Within VASP (mBJ), 40 um of 2H-GaN at a doping level of 1E16/cm3 is found to have a breakdown voltage of 1970 V and an electrons' drift velocity at breakdown of 0.887 10⁷ cm/s.